Calculated properties

Calculations on In3Ga2N5 [R3m] with r2SCAN yield a V/N of 13.9 A^3/atom.
With PBEsol, we obtain for MoY3O6 [R-3] a magnetization M of 0.30 μB per atom.
Calculations on AgSc2Cd [P4/mmm] (in the unit cell of CdY2Ag) with SG4 (remark: without LO-TO splitting) yield a highest phonon wavenumber at q = 0 (without LO–TO splitting) of 152 1/cm.
Calculations on fergusonite NbLuO4 (under biaxial strain of +1% in the (001) plane) with PBEsol0+SOC yield a V/N of 11.7 A^3/atom.